First-principles data

Calculations on an isolated slab of 5 cation layers cleaved from bulk Fm-3m fluorite CeO2 parallel to (111) (2 N substituted for 3 O, 1× per 51 Å² surface cell on each side) with one-shot HSE06 on r2SCAN+rVV10 orbitals and geometries (remark: not checked against measurements; the k-mesh can miss a band edge) yield an ionisation energy (mean of both faces) of 5.67 eV.

Calculations on a freestanding (001)-oriented monoclinic Hf0.5Zr0.5O2 (P21/c) thin film with a thickness of 6 cation layers (Hf and Zr in alternate planes, 2×1 cell, bare, doped with 2 N for O and 1 O vacancy per 53 Å² cell, dopants in the outermost cation layer at the face with the lower vacuum level before doping) with one-shot HSE06 on r2SCAN+rVV10 orbitals and geometries (remark: not checked against measurements; the k-mesh can miss a band edge) yield an ionisation energy (face with the higher vacuum level before doping) of 8.50 eV, an ionisation energy (face with the lower vacuum level before doping) of 7.44 eV, an electron affinity (face with the higher vacuum level before doping) of 3.68 eV, an electron affinity (face with the lower vacuum level before doping) of 2.61 eV and a calculated band gap (counting any surface states) of 4.83 eV.

Calculations on a freestanding ZrO2 membrane with (001) faces and 6 cation layers, derived from the polar oIII polymorph (Pca2_1) (polar axis [001], 1×2 slab with 2 OH⁻ added to the positively poled face and 2 H⁺ to the negatively poled face, 2 Zr replaced by La and 1 O removed per 53 Å² cell, La in the outermost cation layer of the negatively poled face) with one-shot HSE06 on r2SCAN+rVV10 orbitals and geometries (remark: not checked against measurements; sensitive to the arrangement of H; the k-mesh can miss a band edge) yield an ionisation energy (polarization's positive face) of 7.38 eV, an ionisation energy (polarization's negative face) of 6.01 eV, an electron affinity (polarization's positive face) of 2.19 eV, an electron affinity (polarization's negative face) of 0.82 eV and a calculated band gap (counting any surface states) of 5.19 eV.

With one-shot HSE06 on r2SCAN+rVV10 orbitals and geometries, we obtain for a freestanding ZrO2 membrane with (111) faces and 6 cation layers, derived from the polar oIII polymorph (Pca2_1) (polar axis c, 1 OH⁻ on the positive face and 1 H⁺ on the negative face, with 2 Y for Zr and 1 O vacancy per 46 Å² cell, dopants in the outermost cation layer at the negative face) (remark: not checked against measurements; includes a lasting rearrangement of the host; sensitive to the arrangement of H; the k-mesh can miss a band edge) an ionisation energy (polarization's positive face) of 7.29 eV, an ionisation energy (polarization's negative face) of 6.13 eV, an electron affinity (polarization's positive face) of 2.06 eV, an electron affinity (polarization's negative face) of 0.91 eV and a calculated band gap (counting any surface states) of 5.22 eV.

Calculations on an isolated slab of 6 cation layers cleaved from bulk rutile TiO2 (P42/mnm) along the (110) plane (2×1 in-plane supercell, bare slab, 2 Y replacing Ti plus 1 O vacancy in a 38 Å² cell, dopants in the topmost cation layer) with one-shot HSE06 on r2SCAN+rVV10 orbitals and geometries (remark: not checked against measurements; includes a lasting rearrangement of the host; the k-mesh can miss a band edge) yield an ionisation energy (face near the dopants) of 7.69 eV and an ionisation energy (far face) of 8.27 eV.

With r2SCAN+rVV10, we obtain for a free-standing (100) film of 6 cation layers cut from polar orthorhombic (Pca21) Hf0.5Zr0.5O2 (polar axis c, Hf and Zr in alternate planes, 1×2 cell, bare, doped with 1 Zn for Hf and 1 O vacancy per 51 Å² cell, dopants in the middle layers) (remark: not checked against measurements; the doped film is only metastable; the k-mesh can miss a band edge) an ionisation energy (face with the higher vacuum level before doping) of 7.59 eV, an ionisation energy (face with the lower vacuum level before doping) of 7.34 eV, an electron affinity (face with the higher vacuum level before doping) of 3.81 eV, an electron affinity (face with the lower vacuum level before doping) of 3.55 eV and a calculated band gap (counting any surface states) of 3.79 eV.

With one-shot HSE06 on r2SCAN+rVV10 orbitals and geometries, we obtain for a free-standing (-111) film of 6 cation layers cut from monoclinic (P21/c) Hf0.5Zr0.5O2 (Hf and Zr in alternate planes, with 2 H2O taken up on each face, doped with 1 Ti for Hf per 44 Å² cell, dopants in the middle layers) (remark: not checked against measurements; sensitive to the arrangement of H; the k-mesh can miss a band edge) an ionisation energy (face with the higher vacuum level before doping) of 7.34 eV, an ionisation energy (face with the lower vacuum level before doping) of 7.19 eV, an electron affinity (face with the higher vacuum level before doping) of 2.24 eV, an electron affinity (face with the lower vacuum level before doping) of 2.09 eV and a calculated band gap (counting any surface states) of 5.10 eV.

Calculations on a free-standing (001) slab of antipolar orthorhombic (Pbca) ZrO2 with 6 cation layers (Miller indices referred to a 10.1 × 5.3 × 5.1 Å cell, 2 HF adsorbed per 53 Å² surface cell on each side) with one-shot HSE06 on r2SCAN+rVV10 orbitals and geometries (remark: this method missed its lab check; sensitive to the arrangement of H; the k-mesh can miss a band edge) yield an ionisation energy (from the bulk band edge, mean of both faces) of 8.08 eV.

With r2SCAN+rVV10, we obtain for a β-Ga2O3 film (C2/m phase, (-201) orientation, free-standing, 6 cation layers) (peroxide-capped faces, 2 added O per face per 45 Å² cell, 2×1 periodicity, orientation indexed to a = 12.2 Å, b = 3.0 Å, c = 5.8 Å) (remark: not checked against measurements; the k-mesh can miss a band edge) an ionisation energy (mean of both faces) of 7.28 eV, an electron affinity (mean of both faces) of 6.75 eV and a calculated band gap (counting any surface states) of 0.54 eV.

With one-shot HSE06 on r2SCAN+rVV10 orbitals and geometries, we obtain for an isolated slab of 6 cation layers cleaved from bulk rutile TiO2 (P42/mnm) along the (110) plane (2×1 cell, bare, doped with 1 N for O and 1 F for O per 38 Å² cell, dopants in the middle layers) (remark: not checked against measurements; the k-mesh can miss a band edge) an ionisation energy (face with the higher vacuum level) of 8.17 eV and an ionisation energy (face with the lower vacuum level) of 8.04 eV.

Calculations on a free-standing (010) film of 6 cation layers cut from polar orthorhombic (Pca21) HfO2 (polar axis c, 2×1 cell, bare, doped with 1 La for Hf and 1 interstitial H per 53 Å² cell, dopants in the outermost cation layer at the face with the higher vacuum level before doping) with r2SCAN+rVV10 (remark: not checked against measurements; the k-mesh can miss a band edge) yield an ionisation energy (face with the higher vacuum level before doping) of 6.19 eV, an ionisation energy (face with the lower vacuum level before doping) of 8.11 eV, an electron affinity (face with the higher vacuum level before doping) of 1.92 eV, an electron affinity (face with the lower vacuum level before doping) of 3.84 eV and a calculated band gap (counting any surface states) of 4.28 eV.

Calculations on a t-HfO2 (110) slab in vacuum (P42/nmc, 6 cation layers) (Miller indices referred to a 3.6 × 3.6 × 5.2 Å cell, 1 NH3 adsorbed per 26 Å² surface cell on each side) with r2SCAN+rVV10 (remark: the same calculation in HSE06 missed its lab check; it may have no barrier to the lower form; sensitive to the arrangement of H; only metastable; the k-mesh can miss a band edge) yield an ionisation energy (from the bulk band edge, mean of both faces) of 6.74 eV.

Calculations on a P-3m1 hexagonal La2O3 (0001) film, free-standing, 6 cation layers (indexed on a 3.9 × 3.9 × 6.1 Å cell, 2×2 cell, bare, doped with 2 N for O and 1 O vacancy per 53 Å² cell, dopants in the middle layers) with one-shot HSE06 on r2SCAN+rVV10 orbitals and geometries (remark: not checked against measurements; the k-mesh can miss a band edge) yield an ionisation energy (face with the higher vacuum level) of 4.90 eV, an ionisation energy (face with the lower vacuum level) of 4.45 eV, an electron affinity (face with the higher vacuum level) of 1.64 eV, an electron affinity (face with the lower vacuum level) of 1.19 eV and a calculated band gap (counting any surface states) of 3.26 eV.

Calculations on an isolated slab of 6 cation layers cleaved from bulk rutile GeO2 (P42/mnm) along the (101) plane (2×1 cell of 46 Å² with 1 (O → 2 F) exchanges per face) with one-shot HSE06 on r2SCAN+rVV10 orbitals and geometries (remark: not checked against measurements; the k-mesh can miss a band edge) yield an ionisation energy (mean of both faces) of 10.28 eV, an electron affinity (mean of both faces) of 6.21 eV and a calculated band gap (counting any surface states) of 4.06 eV.

Calculations on a freestanding ZrO2 membrane with (010) faces and 6 cation layers, derived from the polar oIII polymorph (Pca2_1) (P ∥ c, bare 2×1 surface cell (54 Å²), 1 Ti_Zr in the middle of the film) with r2SCAN+rVV10 (remark: not checked against measurements; the k-mesh can miss a band edge) yield an ionisation energy (face with the higher vacuum level) of 8.02 eV, an ionisation energy (face with the lower vacuum level) of 7.83 eV, an electron affinity (face with the higher vacuum level) of 4.76 eV, an electron affinity (face with the lower vacuum level) of 4.58 eV and a calculated band gap (counting any surface states) of 3.26 eV.

Calculations on an isolated slab of 6 cation layers cleaved from bulk rutile SnO2 (P42/mnm) along the (110) plane (2 In_Sn and 1 V_O in a bare 2×1 cell of 43 Å², dopants in the first subsurface cation layer) with r2SCAN+rVV10 (remark: not checked against measurements; the k-mesh can miss a band edge) yield an ionisation energy (face near the dopants) of 7.75 eV, an ionisation energy (far face) of 7.78 eV, an electron affinity (face near the dopants) of 6.60 eV, an electron affinity (far face) of 6.62 eV and a calculated band gap (counting any surface states) of 1.15 eV.

With one-shot HSE06 on r2SCAN+rVV10 orbitals and geometries, we obtain for an isolated slab of 6 cation layers cleaved from bulk rutile TiO2 (P42/mnm) along the (110) plane (2×1 cell, bare, 1 Hf_Ti per 38 Å² cell, dopants in the outermost cation layer) (remark: not checked against measurements; the k-mesh can miss a band edge) an ionisation energy (face near the dopants) of 8.54 eV and an ionisation energy (far face) of 8.33 eV.

Calculations on a freestanding ZrO2 membrane with (111) faces and 6 cation layers, derived from the polar oIII polymorph (Pca2_1) (polar axis c, OH⁻ and H⁺ added on the positive and negative faces (1 × each), co-doped 2 Al for Zr and 1 O vacancy per 46 Å² cell, dopants in the middle layers) with one-shot HSE06 on r2SCAN+rVV10 orbitals and geometries (remark: not checked against measurements; sensitive to the arrangement of H; the k-mesh can miss a band edge) yield an ionisation energy (polarization's positive face) of 7.29 eV, an ionisation energy (polarization's negative face) of 6.57 eV, an electron affinity (polarization's positive face) of 2.06 eV, an electron affinity (polarization's negative face) of 1.34 eV and a calculated band gap (counting any surface states) of 5.23 eV.

With r2SCAN+rVV10, we obtain for a free-standing (001) film of 6 cation layers cut from monoclinic (P21/c) ZrO2 (2×1 cell, bare, doped with 1 Ce for Zr per 54 Å² cell, dopants in the outermost cation layer) (remark: not checked against measurements; the k-mesh can miss a band edge) an ionisation energy (face near the dopants) of 7.58 eV, an ionisation energy (far face) of 8.11 eV, an electron affinity (face near the dopants) of 5.39 eV, an electron affinity (far face) of 5.92 eV and a calculated band gap (counting any surface states) of 2.20 eV.

Calculations on a freestanding anatase (I41/amd) TiO2 (101) slab with 6 cation layers (2×1 in-plane supercell, bare slab, 2 Lu replacing Ti plus 1 O vacancy in a 39 Å² cell, dopants in the topmost cation layer) with r2SCAN+rVV10 (remark: not checked against measurements; the k-mesh can miss a band edge; 4f levels left out) yield an ionisation energy (face near the dopants) of 6.65 eV, an ionisation energy (far face) of 7.70 eV, an electron affinity (face near the dopants) of 4.01 eV, an electron affinity (far face) of 5.06 eV and a calculated band gap (counting any surface states) of 2.64 eV.

Calculations on a t-HfO2 (101) slab in vacuum (P42/nmc, 6 cation layers) (indexed on a 3.6 × 3.6 × 5.2 Å cell, with 2 H2O taken up on each face, doped with 1 Si for Hf per 45 Å² cell, dopants in the middle layers) with r2SCAN+rVV10 (remark: not checked against measurements; sensitive to the arrangement of H; the k-mesh can miss a band edge) yield an ionisation energy (face with the higher vacuum level before doping) of 6.85 eV, an ionisation energy (face with the lower vacuum level before doping) of 6.93 eV, an electron affinity (face with the higher vacuum level before doping) of 2.22 eV, an electron affinity (face with the lower vacuum level before doping) of 2.30 eV and a calculated band gap (counting any surface states) of 4.63 eV.

With r2SCAN+rVV10, we obtain for a free-standing (001) film of 6 cation layers cut from monoclinic (P21/c) ZrO2 (2×1 cell, bare, doped with 1 Nb for Zr and 1 N for O per 54 Å² cell, dopants in the second cation layer) (remark: not checked against measurements; the k-mesh can miss a band edge) an ionisation energy (face near the dopants) of 8.01 eV, an ionisation energy (far face) of 7.86 eV, an electron affinity (face near the dopants) of 4.23 eV, an electron affinity (far face) of 4.08 eV and a calculated band gap (counting any surface states) of 3.77 eV.